Calculated properties

Calculations on BaRh2Zn (R3m, No. 160) with PET-OMat-S (machine-learned potential) yield a frequency of the lowest Γ-point optical mode (negative values denote imaginary frequencies) of 50.86 1/cm. With PBEsol, we obtain for Ni5Ga6 (Immm, No. 71) a frequency of the lowest Γ-point optical mode (negative values denote imaginary frequencies) of 97.99 1/cm. Calculations on Cd5SSeTe3 (Cm) with PBEsol yield a frequency of the lowest Γ-point optical mode (negative values denote imaginary frequencies) of 29.55 1/cm. With SevenNet-0 (machine-learned potential), we obtain for Sc2ZrPd (P4/mmm, No. 123) (remark: doubtful: it relaxed to a cell whose proportions differ from the given one's by over 8%) a frequency of the lowest Γ-point optical mode (negative values denote imaginary frequencies) of 78.21 1/cm.